First-principles data

When the aqueous cleavage of the Zr-O bond of Zr(OH)3-OZr(OH)3 (a cluster model of ZrO2) by HF2⁻ (1 further explicit water, etchant at 1 mol/L, a path on which the metal first binds the new group) is calculated with ωB97M-V/SMD//B3LYP-D4 (remark: this method missed its lab check; in ωB97M-V/SMD it lies below a neighboring minimum, so is no barrier from that side; includes the metal's uptake of water; the metal may hold too few waters; with so few waters the separated reactants lie too high, so the etchant seems too reactive; forms with a further bridge, which can be much lower, were left out), the ΔG(isolated reactants → Zr–O cleavage TS4) at 25 °C is -73.8 kJ mol⁻¹. When the Si–N bond-breaking reaction of Si(NH₂)₂(OH)-N(SiH₃)₂ (a cluster representing silicon nitride) with HF and H₃PO₄ in water (microsolvated by 3 additional H2O, c(preassociated etchant) = 1 mol/L, associative path) is calculated with ωB97M-V/SMD//B3LYP-D4 (remark: this method missed its lab check), the ΔG(isolated reactants → Si–O cleavage TS4) at 25 °C is -51.7 kJ mol⁻¹, the ΔG(separated reactants → adduct Int4) at 25 °C is -71.1 kJ mol⁻¹, the Gibbs energy of the fifth transition state relative to the separated reactants (Si-O forms, 25 °C) is -53.4 kJ/mol, the G(fifth intermediate, adduct) − G(separated reactants) at 25 °C is -75.5 kJ mol⁻¹, the Gibbs energy of the sixth transition state relative to the separated reactants (2 H transfers, 25 °C) is -50.5 kJ/mol and the free-energy change for forming the sixth intermediate (adduct) from the separated reactants at 25 °C is -75.7 kJ mol⁻¹.